Task: estimate the PBEsol result for ordered In$_{0.375}$Ga$_{0.375}$Al$_{0.25}$Sb (R3m).
Answer: elastic stiffness coefficient c$_{44}$ 22.47 GPa, Poisson's ratio ν$_H$ in the Hill approximation 0.280, Vickers hardness H$_V$ from an empirical formula 3.725 GPa, v$_L$ (polycrystal) 3.900 km/s, v$_t$ (polycrystal) 2.157 km/s and Debye temperature (elastic) 227.9 K